DFT results

Q: What does r2SCAN give for Hf on Al's site next to interstitial O in alpha-Al2O3 (R-3c) (charge +1, C1 symmetry, local vibrational mode: the highest of 2, mainly a stretch of O-O) (remark: its lab check passed, but had no case like this)?
A: The isotope shift of the harmonic wavenumber (¹⁸O in place of ¹⁶O at the defect's O) is -32.7 cm-1 and the isotope shift of the harmonic wavenumber (¹⁸O in place of ¹⁶O at an O 1.42 Å from the defect's O) is -23.6 cm-1.

Task: estimate the r2SCAN result for a boron–hydrogen defect pair (B_Si–Hᵢ) in quartz (silica) (P3₂21) (charge 0, C1 symmetry, local vibrational mode: the 7th highest of 7, in a phonon gap) (remark: its lab check passed, but had no case like this; may lie within the host's longitudinal optical band).
Answer: isotope shift of the harmonic wavenumber (¹⁰B in place of ¹¹B at the defect's B) 6.6 cm-1

Q: What does r2SCAN give for a germanium–carbon defect pair (Ge_Si–Cᵢ) in silicon (charge -1, Cs symmetry, local vibrational mode: the highest of 2)?
A: The isotope shift of the harmonic wavenumber (¹³C in place of ¹²C at the defect's C) is -32.0 cm-1.

Task: estimate the r2SCAN result for an aluminum–hydrogen defect pair (Al_Zr–Hᵢ) in ordered Hf₀.₅Zr₀.₅O₂ (Pc) (polar orthorhombic phase, Hf and Zr in alternate (001) planes, charge -2, C1 symmetry, local vibrational mode: the 3rd highest of 3).
Answer: isotope shift of the harmonic wavenumber (D in place of the defect's H) -289.7 cm-1, harmonic H/D wavenumber ratio (D in place of the defect's H) 1.355 and isotope shift of the harmonic wavenumber (¹⁸O in place of ¹⁶O at an O 2.28 Å from the defect's H) -2.0 cm-1

Task: estimate the r2SCAN result for C on Si's site next to Mg on Si's site in beta-Si3N4 (P63/m) (charge 0, C1 symmetry, local vibrational mode: the 4th highest of 4 found about its light atoms, mostly of atoms other than the defect's C, in a phonon gap) (remark: its lab check passed, but had no case like this; further local modes may be missing; may lie within the host's longitudinal optical band).
Answer: isotope shift of the harmonic wavenumber (¹³C in place of ¹²C at the defect's C) -0.8 cm-1

Task: estimate the r2SCAN result for a silicon–tin defect pair (Si_Hf–Sn_Hf) in monoclinic hafnium oxide (charge +1, C1 symmetry, local vibrational mode: the 2nd highest of 3) (remark: its lab check passed, but had no case like this).
Answer: isotope shift of the harmonic wavenumber (³⁰Si in place of ²⁸Si at the defect's Si) -7.8 cm-1 and isotope shift of the harmonic wavenumber (¹⁸O in place of ¹⁶O at an O 1.66 Å from the defect's Si) -18.5 cm-1

Q: What does r2SCAN give for an arsenic–hydrogen defect pair (As_N–Hᵢ) in gallium nitride (charge -1, Cs symmetry, local vibrational mode: the highest of 3, mainly a stretch of Ga-H)?
A: The isotope shift of the harmonic wavenumber (D in place of the defect's H) is -536.1 cm-1 and the harmonic H/D wavenumber ratio (D in place of the defect's H) is 1.401.

Q: What does r2SCAN give for C on O's site next to interstitial H in bixbyite In2O3 (Ia-3) (charge +1, C1 symmetry, local vibrational mode: the 3rd highest of 6, a bend or wag of H across its bond to C)?
A: The isotope shift of the harmonic wavenumber (¹³C in place of ¹²C at the defect's C) is -0.9 cm-1 and the isotope shift of the harmonic wavenumber (¹⁸O in place of ¹⁶O at an O 1.49 Å from the defect's C) is -1.2 cm-1.

Q: What does r2SCAN give for interstitial nitrogen (Nᵢ) in 4H-silicon carbide (4H polytype, charge -1, C1 symmetry, local vibrational mode: the 2nd highest of 2) (remark: may lie within the host's longitudinal optical band)?
A: The isotope shift of the harmonic wavenumber (¹⁵N in place of ¹⁴N at the defect's N) is -7.6 cm-1 and the isotope shift of the harmonic wavenumber (¹³C in place of ¹²C at a C 1.44 Å from the defect's N) is -12.7 cm-1.

Task: estimate the r2SCAN result for a silicon–hydrogen defect pair (Si_Ga–Hᵢ) in monoclinic gallium oxide (charge 0, at a 4-fold site of Ga, C1 symmetry, local vibrational mode: the 3rd highest of 5, a bend or wag of H across its bonds to Si and Ga).
Answer: isotope shift of the harmonic wavenumber (D in place of the defect's H) -306.8 cm-1 and harmonic H/D wavenumber ratio (D in place of the defect's H) 1.342